DFT results

B-substituted 3C-SiC (F-43m, 0.926% of the Si sublattice, dopant concentration 4.5×10²⁰ cm⁻³), periodic array of neutral dopants, at the undoped r2SCAN lattice, no spin-orbit coupling by LAK on r2SCAN geometries (remark: not checked against measurements) → shift of the valence band edge on doping (aligned at the host's cores) 0.073 eV, spectral weight kept by the valence band edge 93 %, share of the valence band edge on B 1.0 %, shift of the conduction band edge on doping (aligned at the host's cores) 0.039 eV, spectral weight kept by the conduction band edge 100 %, share of the conduction band edge on B 0.1 %